First-principles data

BLYP gives LaYCo6Sn4 in P6/mmm a ΔHf of -0.03 eV/atom.